According to G0W0@ωB97X-D3(BJ)//ωB97X-D3(BJ), gaseous Zr(NH2)3(NMe2) (name: triamido(dimethylamido)zirconium) (remark: not checked against measurements) has a binding energy of occupied level 1 counted down from the HOMO, degenerate levels counted once of 8.3 eV, a binding energy of occupied level 2 counted down from the HOMO, degenerate levels counted once of 9.0 eV, a binding energy of occupied level 3 counted down from the HOMO, degenerate levels counted once of 9.6 eV, a binding energy of occupied level 4 counted down from the HOMO, degenerate levels counted once of 11.0 eV, a binding energy of occupied level 5 counted down from the HOMO, degenerate levels counted once of 12.2 eV and a binding energy of occupied level 6 counted down from the HOMO, degenerate levels counted once of 12.5 eV.

According to G0W0@ωB97X-D3(BJ)//ωB97X-D3(BJ), gaseous Rh(NH3) (name: amminerhodium) (remark: not checked against measurements) has a binding energy of occupied level 1 counted down from the HOMO, degenerate levels counted once of 5.5 eV, a binding energy of occupied level 2 counted down from the HOMO, degenerate levels counted once of 6.5 eV, a binding energy of occupied level 3 counted down from the HOMO, degenerate levels counted once of 6.5 eV, a binding energy of occupied level 4 counted down from the HOMO, degenerate levels counted once of 6.9 eV, a binding energy of occupied level 5 counted down from the HOMO, degenerate levels counted once of 7.2 eV and a binding energy of occupied level 6 counted down from the HOMO, degenerate levels counted once of 8.0 eV.

At the G0W0@ωB97X-D3(BJ)//ωB97X-D3(BJ) level, gaseous SiMe2(OiPr) (name: isopropoxodimethylsilicon) (remark: not checked against measurements) shows a binding energy of occupied level 1 counted down from the HOMO, degenerate levels counted once of 7.4 eV, a binding energy of occupied level 2 counted down from the HOMO, degenerate levels counted once of 10.4 eV, a binding energy of occupied level 3 counted down from the HOMO, degenerate levels counted once of 10.6 eV, a binding energy of occupied level 4 counted down from the HOMO, degenerate levels counted once of 10.9 eV, a binding energy of occupied level 5 counted down from the HOMO, degenerate levels counted once of 11.3 eV and a binding energy of occupied level 6 counted down from the HOMO, degenerate levels counted once of 11.4 eV.

At the G0W0@ωB97X-D3(BJ)//ωB97X-D3(BJ) level, gaseous NEtMe (name: ethylmethylaminyl radical) (remark: not checked against measurements) shows a binding energy of occupied level 1 counted down from the HOMO, degenerate levels counted once of 9.8 eV, a binding energy of occupied level 2 counted down from the HOMO, degenerate levels counted once of 10.5 eV, a binding energy of occupied level 3 counted down from the HOMO, degenerate levels counted once of 12.8 eV, a binding energy of occupied level 4 counted down from the HOMO, degenerate levels counted once of 12.9 eV, a binding energy of occupied level 5 counted down from the HOMO, degenerate levels counted once of 13.6 eV and a binding energy of occupied level 6 counted down from the HOMO, degenerate levels counted once of 14.6 eV.

According to G0W0@ωB97X-D3(BJ)//ωB97X-D3(BJ), gaseous WClBr (name: bromochlorotungsten) (remark: not checked against measurements; a ground state's spin is unsure) has a binding energy of occupied level 1 counted down from the HOMO, degenerate levels counted once of 8.1 eV, a binding energy of occupied level 2 counted down from the HOMO, degenerate levels counted once of 9.2 eV, a binding energy of occupied level 3 counted down from the HOMO, degenerate levels counted once of 9.4 eV, a binding energy of occupied level 4 counted down from the HOMO, degenerate levels counted once of 11.1 eV, a binding energy of occupied level 5 counted down from the HOMO, degenerate levels counted once of 11.5 eV and a binding energy of occupied level 6 counted down from the HOMO, degenerate levels counted once of 12.0 eV.

At the G0W0@ωB97X-D3(BJ)//ωB97X-D3(BJ) level, gaseous SnH2I (name: dihydridoiodotin) (remark: not checked against measurements) shows a binding energy of occupied level 1 counted down from the HOMO, degenerate levels counted once of 8.5 eV, a binding energy of occupied level 2 counted down from the HOMO, degenerate levels counted once of 9.9 eV, a binding energy of occupied level 3 counted down from the HOMO, degenerate levels counted once of 10.3 eV, a binding energy of occupied level 4 counted down from the HOMO, degenerate levels counted once of 11.2 eV, a binding energy of occupied level 5 counted down from the HOMO, degenerate levels counted once of 11.6 eV and a binding energy of occupied level 6 counted down from the HOMO, degenerate levels counted once of 12.1 eV.

At the G0W0@ωB97X-D3(BJ)//ωB97X-D3(BJ) level, gaseous CF3COOH (name: trifluoroacetic acid) shows a binding energy of occupied level 1 counted down from the HOMO, degenerate levels counted once of 12.2 eV, a binding energy of occupied level 2 counted down from the HOMO, degenerate levels counted once of 13.4 eV, a binding energy of occupied level 3 counted down from the HOMO, degenerate levels counted once of 15.1 eV, a binding energy of occupied level 4 counted down from the HOMO, degenerate levels counted once of 15.8 eV, a binding energy of occupied level 5 counted down from the HOMO, degenerate levels counted once of 16.3 eV and a binding energy of occupied level 6 counted down from the HOMO, degenerate levels counted once of 16.9 eV.

According to G0W0@ωB97X-D3(BJ)//ωB97X-D3(BJ), gaseous InCl3(py) (name: trichloro(pyridine)indium) has a binding energy of occupied level 1 counted down from the HOMO, degenerate levels counted once of 11.0 eV.

At the G0W0@ωB97X-D3(BJ)//ωB97X-D3(BJ) level, gaseous Te(vinyl)2 (name: divinyltellurium) shows a binding energy of occupied level 1 counted down from the HOMO, degenerate levels counted once of 7.7 eV.

At the G0W0@ωB97X-D3(BJ)//ωB97X-D3(BJ) level, gaseous GaH3(SMe2) (name: (dimethyl sulfide)trihydridogallium) shows a binding energy of occupied level 1 counted down from the HOMO, degenerate levels counted once of 10.2 eV.

At the G0W0@ωB97X-D3(BJ)//ωB97X-D3(BJ) level, gaseous GaH2(SiMe3) (name: dihydrido(trimethylsilyl)gallium) shows a binding energy of occupied level 1 counted down from the HOMO, degenerate levels counted once of 9.0 eV.

At the G0W0@ωB97X-D3(BJ)//ωB97X-D3(BJ) level, gaseous dmap (name: 1-dimethylamino-2-propoxyl radical) (remark: not checked against measurements) shows a binding energy of occupied level 1 counted down from the HOMO, degenerate levels counted once of 8.5 eV, a binding energy of occupied level 2 counted down from the HOMO, degenerate levels counted once of 8.6 eV, a binding energy of occupied level 3 counted down from the HOMO, degenerate levels counted once of 9.6 eV, a binding energy of occupied level 4 counted down from the HOMO, degenerate levels counted once of 10.1 eV, a binding energy of occupied level 5 counted down from the HOMO, degenerate levels counted once of 11.3 eV and a binding energy of occupied level 6 counted down from the HOMO, degenerate levels counted once of 12.8 eV.

At the G0W0@ωB97X-D3(BJ)//ωB97X-D3(BJ) level, gaseous Cr(C6H6)(CO)2 (name: (benzene)dicarbonylchromium) (remark: not checked against measurements; a ground state's spin is unsure) shows a binding energy of occupied level 1 counted down from the HOMO, degenerate levels counted once of 6.4 eV, a binding energy of occupied level 2 counted down from the HOMO, degenerate levels counted once of 6.4 eV, a binding energy of occupied level 3 counted down from the HOMO, degenerate levels counted once of 6.8 eV, a binding energy of occupied level 4 counted down from the HOMO, degenerate levels counted once of 7.1 eV, a binding energy of occupied level 5 counted down from the HOMO, degenerate levels counted once of 7.3 eV and a binding energy of occupied level 6 counted down from the HOMO, degenerate levels counted once of 7.5 eV.

At the G0W0@ωB97X-D3(BJ)//ωB97X-D3(BJ) level, gaseous TaO(OMe) (name: methoxooxotantalum) (remark: not checked against measurements; spin-contaminated) shows a binding energy of occupied level 1 counted down from the HOMO, degenerate levels counted once of 7.4 eV, a binding energy of occupied level 2 counted down from the HOMO, degenerate levels counted once of 11.8 eV, a binding energy of occupied level 3 counted down from the HOMO, degenerate levels counted once of 12.1 eV, a binding energy of occupied level 4 counted down from the HOMO, degenerate levels counted once of 12.3 eV, a binding energy of occupied level 5 counted down from the HOMO, degenerate levels counted once of 12.7 eV and a binding energy of occupied level 6 counted down from the HOMO, degenerate levels counted once of 16.3 eV.

At the G0W0@ωB97X-D3(BJ)//ωB97X-D3(BJ) level, gaseous Zr(NMe2)(OH)3 (name: (dimethylamido)trihydroxozirconium) (remark: not checked against measurements) shows a binding energy of occupied level 1 counted down from the HOMO, degenerate levels counted once of 8.3 eV, a binding energy of occupied level 2 counted down from the HOMO, degenerate levels counted once of 10.8 eV, a binding energy of occupied level 3 counted down from the HOMO, degenerate levels counted once of 11.0 eV, a binding energy of occupied level 4 counted down from the HOMO, degenerate levels counted once of 11.3 eV, a binding energy of occupied level 5 counted down from the HOMO, degenerate levels counted once of 11.6 eV and a binding energy of occupied level 6 counted down from the HOMO, degenerate levels counted once of 11.9 eV.

At the G0W0@ωB97X-D3(BJ)//ωB97X-D3(BJ) level, gaseous Rh(SiH3)(CO)2 (name: dicarbonyl(silyl)rhodium) (remark: not checked against measurements) shows a binding energy of occupied level 1 counted down from the HOMO, degenerate levels counted once of 8.0 eV, a binding energy of occupied level 2 counted down from the HOMO, degenerate levels counted once of 8.6 eV, a binding energy of occupied level 3 counted down from the HOMO, degenerate levels counted once of 9.3 eV, a binding energy of occupied level 4 counted down from the HOMO, degenerate levels counted once of 9.8 eV, a binding energy of occupied level 5 counted down from the HOMO, degenerate levels counted once of 10.4 eV and a binding energy of occupied level 6 counted down from the HOMO, degenerate levels counted once of 12.0 eV.

According to G0W0@ωB97X-D3(BJ)//ωB97X-D3(BJ), gaseous Ca(OH) (name: hydroxocalcium) (remark: not checked against measurements) has a binding energy of occupied level 1 counted down from the HOMO, degenerate levels counted once of 5.8 eV, a binding energy of occupied level 2 counted down from the HOMO, degenerate levels counted once of 10.3 eV, a binding energy of occupied level 3 counted down from the HOMO, degenerate levels counted once of 15.0 eV and a binding energy of occupied level 4 counted down from the HOMO, degenerate levels counted once of 28.4 eV.

At the G0W0@ωB97X-D3(BJ)//ωB97X-D3(BJ) level, gaseous Hf(O)H (name: hydridooxohafnium) (remark: not checked against measurements) shows a binding energy of occupied level 1 counted down from the HOMO, degenerate levels counted once of 7.5 eV, a binding energy of occupied level 2 counted down from the HOMO, degenerate levels counted once of 10.7 eV, a binding energy of occupied level 3 counted down from the HOMO, degenerate levels counted once of 11.0 eV, a binding energy of occupied level 4 counted down from the HOMO, degenerate levels counted once of 11.3 eV, a binding energy of occupied level 5 counted down from the HOMO, degenerate levels counted once of 11.3 eV and a binding energy of occupied level 6 counted down from the HOMO, degenerate levels counted once of 11.5 eV.

At the G0W0@ωB97X-D3(BJ)//ωB97X-D3(BJ) level, gaseous TaI2 (name: tantalum diiodide) (remark: not checked against measurements; a ground state's spin is unsure) shows a binding energy of occupied level 1 counted down from the HOMO, degenerate levels counted once of 7.8 eV, a binding energy of occupied level 2 counted down from the HOMO, degenerate levels counted once of 8.7 eV, a binding energy of occupied level 3 counted down from the HOMO, degenerate levels counted once of 10.2 eV, a binding energy of occupied level 4 counted down from the HOMO, degenerate levels counted once of 10.6 eV, a binding energy of occupied level 5 counted down from the HOMO, degenerate levels counted once of 10.6 eV and a binding energy of occupied level 6 counted down from the HOMO, degenerate levels counted once of 12.4 eV.

According to G0W0@ωB97X-D3(BJ)//ωB97X-D3(BJ), gaseous Al(iBu)2 (name: diisobutylaluminium) (remark: not checked against measurements) has a binding energy of occupied level 1 counted down from the HOMO, degenerate levels counted once of 7.0 eV, a binding energy of occupied level 2 counted down from the HOMO, degenerate levels counted once of 9.0 eV, a binding energy of occupied level 3 counted down from the HOMO, degenerate levels counted once of 9.4 eV, a binding energy of occupied level 4 counted down from the HOMO, degenerate levels counted once of 11.2 eV, a binding energy of occupied level 5 counted down from the HOMO, degenerate levels counted once of 11.6 eV and a binding energy of occupied level 6 counted down from the HOMO, degenerate levels counted once of 11.7 eV.

According to G0W0@ωB97X-D3(BJ)//ωB97X-D3(BJ), gaseous Si(NH2)(OMe) (name: amido(methoxo)silicon) has a binding energy of occupied level 1 counted down from the HOMO, degenerate levels counted once of 9.0 eV, a binding energy of occupied level 2 counted down from the HOMO, degenerate levels counted once of 10.3 eV, a binding energy of occupied level 3 counted down from the HOMO, degenerate levels counted once of 11.7 eV, a binding energy of occupied level 4 counted down from the HOMO, degenerate levels counted once of 12.2 eV, a binding energy of occupied level 5 counted down from the HOMO, degenerate levels counted once of 14.7 eV and a binding energy of occupied level 6 counted down from the HOMO, degenerate levels counted once of 15.8 eV.

According to G0W0@ωB97X-D3(BJ)//ωB97X-D3(BJ), gaseous Cu(N2) (name: (dinitrogen)copper) (remark: not checked against measurements) has a binding energy of occupied level 1 counted down from the HOMO, degenerate levels counted once of 7.4 eV, a binding energy of occupied level 2 counted down from the HOMO, degenerate levels counted once of 9.8 eV, a binding energy of occupied level 3 counted down from the HOMO, degenerate levels counted once of 15.7 eV, a binding energy of occupied level 4 counted down from the HOMO, degenerate levels counted once of 16.9 eV, a binding energy of occupied level 5 counted down from the HOMO, degenerate levels counted once of 19.1 eV and a binding energy of occupied level 6 counted down from the HOMO, degenerate levels counted once of 34.8 eV.

At the G0W0@ωB97X-D3(BJ)//ωB97X-D3(BJ) level, gaseous In(SiH3)3 (name: tris(silyl)indium) shows a binding energy of occupied level 1 counted down from the HOMO, degenerate levels counted once of 9.0 eV.

According to G0W0@ωB97X-D3(BJ)//ωB97X-D3(BJ), gaseous GeF(OH)3 (name: fluorotrihydroxygermane) has a binding energy of occupied level 1 counted down from the HOMO, degenerate levels counted once of 12.7 eV, a binding energy of occupied level 2 counted down from the HOMO, degenerate levels counted once of 13.1 eV, a binding energy of occupied level 3 counted down from the HOMO, degenerate levels counted once of 13.8 eV, a binding energy of occupied level 4 counted down from the HOMO, degenerate levels counted once of 14.3 eV, a binding energy of occupied level 5 counted down from the HOMO, degenerate levels counted once of 15.5 eV and a binding energy of occupied level 6 counted down from the HOMO, degenerate levels counted once of 17.2 eV.

At the G0W0@ωB97X-D3(BJ)//ωB97X-D3(BJ) level, gaseous HfMe(NMe2)2 (name: bis(dimethylamido)(methyl)hafnium) (remark: not checked against measurements) shows a binding energy of occupied level 1 counted down from the HOMO, degenerate levels counted once of 5.8 eV, a binding energy of occupied level 2 counted down from the HOMO, degenerate levels counted once of 8.3 eV, a binding energy of occupied level 3 counted down from the HOMO, degenerate levels counted once of 8.6 eV, a binding energy of occupied level 4 counted down from the HOMO, degenerate levels counted once of 9.4 eV, a binding energy of occupied level 5 counted down from the HOMO, degenerate levels counted once of 11.0 eV and a binding energy of occupied level 6 counted down from the HOMO, degenerate levels counted once of 11.5 eV.

At the G0W0@ωB97X-D3(BJ)//ωB97X-D3(BJ) level, gaseous RhCp(C2H4)2 (name: (cyclopentadienyl)bis(ethylene)rhodium) (remark: not checked against measurements) shows a binding energy of occupied level 1 counted down from the HOMO, degenerate levels counted once of 7.3 eV, a binding energy of occupied level 2 counted down from the HOMO, degenerate levels counted once of 8.0 eV, a binding energy of occupied level 3 counted down from the HOMO, degenerate levels counted once of 8.4 eV, a binding energy of occupied level 4 counted down from the HOMO, degenerate levels counted once of 9.0 eV, a binding energy of occupied level 5 counted down from the HOMO, degenerate levels counted once of 9.0 eV and a binding energy of occupied level 6 counted down from the HOMO, degenerate levels counted once of 10.1 eV.

At the G0W0@ωB97X-D3(BJ)//ωB97X-D3(BJ) level, gaseous SiBr3I (name: tribromoiodosilane) shows a binding energy of occupied level 1 counted down from the HOMO, degenerate levels counted once of 10.2 eV, a binding energy of occupied level 2 counted down from the HOMO, degenerate levels counted once of 10.8 eV, a binding energy of occupied level 3 counted down from the HOMO, degenerate levels counted once of 11.3 eV, a binding energy of occupied level 4 counted down from the HOMO, degenerate levels counted once of 11.9 eV, a binding energy of occupied level 5 counted down from the HOMO, degenerate levels counted once of 13.5 eV and a binding energy of occupied level 6 counted down from the HOMO, degenerate levels counted once of 13.9 eV.

According to G0W0@ωB97X-D3(BJ)//ωB97X-D3(BJ), gaseous SiMe2(NH2)2 (name: diaminodimethylsilane) has a binding energy of occupied level 1 counted down from the HOMO, degenerate levels counted once of 9.5 eV, a binding energy of occupied level 2 counted down from the HOMO, degenerate levels counted once of 9.8 eV, a binding energy of occupied level 3 counted down from the HOMO, degenerate levels counted once of 11.3 eV, a binding energy of occupied level 4 counted down from the HOMO, degenerate levels counted once of 12.3 eV, a binding energy of occupied level 5 counted down from the HOMO, degenerate levels counted once of 13.4 eV and a binding energy of occupied level 6 counted down from the HOMO, degenerate levels counted once of 13.7 eV.

According to G0W0@ωB97X-D3(BJ)//ωB97X-D3(BJ), gaseous TiF3(NH2) (name: amidotrifluorotitanium) (remark: not checked against measurements) has a binding energy of occupied level 1 counted down from the HOMO, degenerate levels counted once of 11.1 eV, a binding energy of occupied level 2 counted down from the HOMO, degenerate levels counted once of 14.5 eV, a binding energy of occupied level 3 counted down from the HOMO, degenerate levels counted once of 14.8 eV, a binding energy of occupied level 4 counted down from the HOMO, degenerate levels counted once of 15.1 eV, a binding energy of occupied level 5 counted down from the HOMO, degenerate levels counted once of 15.6 eV and a binding energy of occupied level 6 counted down from the HOMO, degenerate levels counted once of 15.9 eV.

At the G0W0@ωB97X-D3(BJ)//ωB97X-D3(BJ) level, gaseous WO (name: tungsten monoxide) (remark: not checked against measurements; a ground state's spin is unsure) shows a binding energy of occupied level 1 counted down from the HOMO, degenerate levels counted once of 7.6 eV, a binding energy of occupied level 2 counted down from the HOMO, degenerate levels counted once of 8.9 eV, a binding energy of occupied level 3 counted down from the HOMO, degenerate levels counted once of 9.1 eV, a binding energy of occupied level 4 counted down from the HOMO, degenerate levels counted once of 13.8 eV, a binding energy of occupied level 5 counted down from the HOMO, degenerate levels counted once of 14.1 eV and a binding energy of occupied level 6 counted down from the HOMO, degenerate levels counted once of 28.8 eV.

According to G0W0@ωB97X-D3(BJ)//ωB97X-D3(BJ), gaseous InCl3(NCMe) (name: (acetonitrile)trichloroindium) has a binding energy of occupied level 1 counted down from the HOMO, degenerate levels counted once of 11.0 eV.

At the G0W0@ωB97X-D3(BJ)//ωB97X-D3(BJ) level, gaseous Zn(OMe)2 (name: dimethoxozinc) shows a binding energy of occupied level 1 counted down from the HOMO, degenerate levels counted once of 10.2 eV.